Calculated properties

Within r2SCAN+rVV10, SnIn2ZnAs4 in I-42m is found to have a shear modulus of 32 GPa and a Young's modulus of 81 GPa.

Within r2SCAN, TiBe in Pm-3m is found to have a shear modulus of 83 GPa and a Young's modulus of 205 GPa.

Within r2SCAN+rVV10, GeSeS in I212121 is found to have a shear modulus of 16 GPa and a Young's modulus of 39 GPa.

Within r2SCAN+rVV10, HgSbAs in R3m is found to have a shear modulus of 10 GPa and a Young's modulus of 26 GPa.

AlGa2Te3 in C2/m was studied in r2SCAN+rVV10, where its shear modulus equals 14 GPa and its Young's modulus equals 36 GPa.

Within r2SCAN+rVV10, In2CuMg in Cmcm is found to have a shear modulus of 29 GPa and a Young's modulus of 77 GPa.

TaTiC2 in R-3m was studied in r2SCAN, where its shear modulus equals 223 GPa and its Young's modulus equals 536 GPa.

Os2La5O12 in C2/m was studied in r2SCAN, where its shear modulus equals 60 GPa and its Young's modulus equals 159 GPa.